Crystal  Space group  Case  Method  Remark  Average volume per atom [Å³/atom]
BaMnWO6  P312  +1% uniaxial strain along [11-20]  r²SCAN  -  14
In4Al3NP6  R3m  -  SevenNet-0 (machine-learned potential)  -  22
BaP3  P21/c  -  rev-vdW-DF2  -  26
TiMoAl  P63/mmc  -  MS2  -  16
Ga4AlN5  I-4  -  r²SCAN  -  11
Sr3CaNi4C4  I-42m  -  HSE  -  17
Cs2CoRhS4  Imm2  -  GGA-PBEsol  -  27
Si2GeSn  Cm  -1% [010] uniaxial strain  GGA-PBEsol  -  25
BaMnGa2Ge  P4/mmm  -1.2% biaxial strain in the (100) plane  GGA-PBEsol  -  20
Co5Ti  Amm2  -  GAM  doubtful  12
Cr3N  P6322  -  HSE  -  10
GaPSiS  P3m1  -  r²SCAN+rVV10  -  21